Calculated properties

Crystal  Symmetry  System  Functional  Remark  Formation energy [eV/atom]
ZrMoN₂  #25  -  DFT-PBEsol  -  -1.19
NbWSTe₃  #156  -  r2SCAN+rVV10  -  -0.43
Cd₂SnZnO₄  #6  -  TPSS  doubtful: it includes the strain energy of another functional's geometry  -1.13
Cs2Cu2Cl3Br3  Cm  -  DFT (LDA)  doubtful  -1.49
Zr₅Te₄  #87  -  DFT-r2SCAN  -  -0.97
WNbSi₄  #141  -  DFT-PBE  doubtful: it includes the strain energy of another functional's geometry  -0.41
ZrTiN2  R-3m  -  MACE-MPA-0 (machine-learned potential)  -  -1.71
Fe₃Sb₄O₆F₆  #217  -  PBE+U  -  -2.13
TaVS₅  #107  -  DFT-PBE  -  -0.47
CrNbN2  P4/mmm  spins ferromagnetic  DFT-PBEsol  -  -0.88
ScTiO3  R3m  -  LAK  doubtful: it includes the strain energy of another functional's geometry  -3.13
MgZn₂O₃  #8  -  DFT-PBEsol  -  -1.89
Ni2GeTi  Pmmn  -  DFT-PBE  -  -0.51
ZnSn₃O₄  #99  -  DFT (LDA)  doubtful: it includes the strain energy of another functional's geometry  -1.42
PbBi  #221  -  WC  doubtful: it includes the strain energy of another functional's geometry  0.05
BaCaAl₈  #65  -  PBE+D3(BJ)  doubtful: it includes the strain energy of another functional's geometry  -0.18